Calculated properties

Task: estimate the r2SCAN meta-GGA result for a slab cut parallel to the (110) plane of Au<sub>3</sub>SbSn<sub>2</sub> (ca. 13 Å thick, in the ordered crystal's own setting, outermost Sn sites occupied by In).
Answer: vacuum work function 4.3 eV

Q: What does HISS give for the (100) surface of Zr2TiGa2 (P4/mbm) (10.5 Å film)?
A: The D(E) averaged from about 0.2 eV below to about 0.2 eV above E<sub>F</sub> is 0.404 states/eV per atom, the degree of spin polarisation around E<sub>F</sub> is 2.60 % and the maximum local spin moment is 1.508 Bohr magnetons.